Calculated properties

| Crystal | System | Method | Remark | Core-level F 1s binding energy (from the vacuum level of the adsorbate-free surface, calibrated to one measured line) [eV] |
|---|---|---|---|---|
| fluorinated monoclinic HfO2(-111), with 18.3 F per nm² | F atom (bonded to C, and to Hf of the surface) of intact adsorbed hexafluorobutadiene, coverage 0.76 per nm² | PBEsol ΔSCF on r²SCAN+rVV10 geometries | its lab check passed, but had no case like this; the surface is metastable, as it has a lower form | 693.35 |